Computed values

crystal	system	theory	remark	result
Si2H6 adsorbed on O-precovered Ru(0001) with 11.8 O atoms per nm²	1.02 nm² cell	rev-vdW-DF2	this method missed its lab check on clean surfaces; it may split as it lands	adsorption energy ΔE_ads (exothermic negative) -0.55 eV
Ti(0001) with adsorbed WF6 and no other surface species or termination layer	coverage 0.84 per nm², intact	r2SCAN+rVV10	this method missed its lab check; partly dissociated, with a bond stretched by over 18%; the slab's magnetism is unchecked; the slab's magnetism is probably much exaggerated; at best metastable, as a reacted form is lower in r2SCAN+rVV10	adsorbate binding energy Eb (more negative = stronger binding) -3.16 eV
[AlMe2Cl]2 adsorbed on bare Cu(111)	coverage 0.67 per nm², intact	vdW-DF2	the same calculation in r2SCAN+rVV10 missed its lab check; at best metastable, as a reacted form is lower in r2SCAN+rVV10	adsorbate binding energy Eb (more negative = stronger binding) -0.49 eV
NF3(ads) on dehydrated amorphous SiO2, 1.4 free OH per 100 Å², strained Si exposed	coverage 0.69 per nm², intact	RPBE-D3//r2SCAN+rVV10	the same calculation in r2SCAN+rVV10 missed its lab check; one small patch, and a learned potential made the glass; the surface is metastable, as it has a lower form; at best metastable, as a reacted form is lower in r2SCAN+rVV10	adsorbate binding energy Eb (more negative = stronger binding) -0.11 eV
AlMe3 adsorbed on GaAs(100)-(2×2), ending in As-S pairs	coverage 0.78 per nm², intact	rev-vdW-DF2//r2SCAN+rVV10	not checked against measurements; counts from the monomer, though the vapour can be largely dimers; at best metastable, as a reacted form is lower in r2SCAN+rVV10	adsorbate binding energy Eb (more negative = stronger binding) -0.88 eV
CF2/amorphous InGaZnO4 adsorption system with a bare substrate	coverage 0.86 per nm², intact	HSE06-D3//r2SCAN+rVV10	not checked against measurements; one small patch, and a learned potential made the glass; at best metastable, as a reacted form is lower in r2SCAN+rVV10; a bond of the surface opens	adsorbate binding energy Eb (more negative = stronger binding) -3.02 eV
AlMe3 adsorbed on Si(100)-(2×1), with one NH2 and one H on each dimer, and every NH2 on the same side of the row	coverage 0.85 per nm², intact	RPA@PBEsol//r2SCAN+rVV10	not checked against measurements; counts from the monomer, though the vapour can be largely dimers	adsorbate binding energy Eb (more negative = stronger binding) -1.19 eV
SiMe3(NMe2) adsorbed on bare Ge(100), with buckled dimers (p(2×2))	coverage 0.78 per nm², intact	rev-vdW-DF2//r2SCAN+rVV10	the same calculation in r2SCAN+rVV10 missed its lab check	adsorbate binding energy Eb (more negative = stronger binding) -1.17 eV
PH3 on hydroxylated monoclinic ZrO2(-111) with 4.5 bridging OH per nm²	coverage 0.75 per nm², intact	RPBE-D3//r2SCAN+rVV10	not checked against measurements	adsorbate binding energy Eb (more negative = stronger binding) -0.51 eV
SiH3I on Si-terminated MnP-type RhSi(011), axes b < a < c	-	RPBE//rev-vdW-DF2	the same calculation in rev-vdW-DF2 missed its lab check; a pose with a barely broken bond is lower; some starts fell apart, so it may be short-lived	adsorption energy ΔE_ads (exothermic negative) -0.06 eV; formation energy relative to SiH4(g), HI(g) and H2(g) -0.67 eV
adsorbed cyclo[CH(SiH3)CHCHCHCH] on the Ni-terminated δ-Ni2Si(100) surface (axes b < a < c)	-	r2SCAN+rVV10//rev-vdW-DF2	the same calculation in rev-vdW-DF2 missed its lab check	adsorption energy ΔE_ads (exothermic negative) -3.48 eV; formation energy relative to SiH4(g), CH4(g) and H2(g) 3.28 eV
CH2 on NH-terminated TiN(111), with 1 ML NH in the next-layer N sites	coverage 1.08 per nm², intact	r2SCAN+rVV10	not checked against measurements; an idealized termination; at best metastable, as a reacted form is lower in r2SCAN+rVV10	adsorbate binding energy Eb (more negative = stronger binding) -2.30 eV